Computed values

GGA-PBE run on Ru2PtNi (space group P4mm), (110) surface, 5.7 Å film finished: work function = 5.01 eV
DFT-LDA run on Co2NiSi6 (space group Immm), (100) surface, 7.5 Å film finished: work function = 5.21 eV
GGA-PBE run on diamond (C), (110) face, H-passivated thin film, t = 6.3 Å finished: surface energy relative to the bulk and H2 molecules = -0.806 J/m²
GGA-PBEsol run on Ba₂TiZrO₆ (space group Fm-3m), Zr-site Sb, 1 out of 4 finished: lattice constant a = 8.162 Å, mean distance from the doped site to its 6 nearest neighbours = 2.067 Å, change in volume per atom = -0.168 %
AM05 run on CrNb₃S₆ (space group P6₃22) finished: density of states within about 0.4 eV of the Fermi level = 0.278 states/eV per atom, spin polarisation near the Fermi level = 48.26 %, largest spin moment on one atom = 2.677 μB
GGA-PBE run on MgZnGeO₄ (space group C2/m) finished: bulk modulus = 112 GPa
PBE+D3(BJ) run on TiMoS₂Se₂ (space group P3m1), Ti-site Sb, 1 out of 4 finished: density of states within about 0.4 eV of the Fermi level = 0.317 states/eV per atom
r²SCAN run on MgZnO₂ (space group P3m1), (11-20) face, film thickness 8.2 Å finished: mean distance to the nearest neighbour = 1.920 Å, distance between the film's outermost nuclei = 6.534 Å, shortest distance between two atoms = 1.864 Å
PBE+D3(BJ) run on WMoS₂Se₂ (space group Pm), ultrathin sheet, 3 layers thick finished: ionization energy = 5.03 eV
PET-OMat-S+D3(BJ) (machine-learned potential) run on Bi₂Sb₄Se₃Te₆ (space group C2/m) finished: bulk modulus = 28 GPa
r²SCAN run on rock-salt HfC (space group Fm-3m), S substituting for C, 1 in 27 finished: substitution energy = -0.85 eV
GGA-PBEsol run on MgCdZn2O4 (space group P3m1), neutral Zn vacancy (site 1 of 2), 32-atom cell finished: mean outward shift of the defect site's first shell of neighbours = 0.172 Å, largest shift of a host atom = 0.178 Å
SevenNet-0 (machine-learned potential) run on ZnWO4 (space group P2/c), (001) surface, 5.0 Å film finished: surface energy = 0.69 J/m2
GGA-PBEsol run on Sn₂Ge₂Se₂STe (space group Pm) finished: mean electron mass = 0.36 m_e
optB86b-vdW run on Ru₂Al₃ (space group I4/mmm), (001) face, film thickness 7.1 Å (remark: doubtful: it includes the strain energy of another functional's geometry) finished: surface energy = 1.57 J/m2
HSE06@PBE run on ZrNCl, ultrathin sheet finished: calculated widest gap near the Fermi level = 3.185 eV, calculated gap between filled and empty levels = 3.185 eV
r2SCAN+rVV10 run on Mo₄S₃Te₅ (space group Pm), ultrathin sheet, 2 layers thick (remark: doubtful) finished: work function = 5.09 eV
GGA-PBE run on MnFe₆ (space group C2/m) finished: lattice constant a = 8.985 Å, lattice constant b = 2.825 Å, lattice constant c = 6.364 Å, density = 8.101 g/cm³, mean distance to the nearest neighbour = 2.449 Å, β of the conventional cell = 98.11 °
WC run on Cu2Sb-type MnAlGe (space group P4/nmm), Co substituting for Mn, 25% Co finished: density of states within about 0.4 eV of the Fermi level = 0.499 states/eV per atom, spin polarisation near the Fermi level = -30.43 %, net spin moment of the cell = 4.27 μB, largest spin moment on one atom = 1.645 μB
r²SCAN run on orthorhombic KNbO₃, neutral Nb-site vacancy, 30-atom supercell, referenced to the pure elements finished: defect formation energy = 14.24 eV
MACE-MPA-0 (machine-learned potential) run on osbornite (TiN), (110) face, film thickness 6.0 Å finished: surface energy = 2.62 J/m2
MEAM (force field) run on Co₃Mn (space group Pm-3m), (111) face, film thickness 7.9 Å finished: surface energy = 1.75 J/m2
PET-OMat-S+D3(BJ) (machine-learned potential) run on Cs₄Sn₃PbBr₁₂ (space group Im-3m) finished: volume = 40.0 Å³/atom
MACE-MPA-0 (machine-learned potential) run on HCdOCl (space group P63mc), neutral Cd interstitial, 32-atom cell, from the pure elements finished: defect formation energy = 1.49 eV